Calculated properties

palladium phosphide sulfide (No. 60)
functional: DFT (r2SCAN)
optical dielectric constant: 12.15

Li2CN2 (R-3m), gap: HSE06
functional: the Bethe-Salpeter equation (on r2SCAN's bands, from HSE06's gap)
excitation energy of the lowest bright exciton (using the HSE06 band gap): 5.21 eV